DFT results

Task: estimate the ωB97X-D3(BJ) result for ZrF4 + CH3CH(CH3)OH → Zr(CH3CH(CH3)O)F3 + HF (protonolysis, gas phase).
Answer: d(Zr–O) of the new bond in the first product 1.89 Å, Mayer bond order of the new Zr-O bond in the first product 0.98, Zr Hirshfeld charge (first product) 0.97 e, new H–F bond length in the second product 0.93 Å and MBO(H–F) for the new bond in the second product 0.97